DFT results

Compound	Theory	Computed band gap in the Hubbard-I approximation (zero or set by a 4f level) [eV]
alpha-Ir₂PrSi₂	PBEsol with Hubbard-I f levels	0.00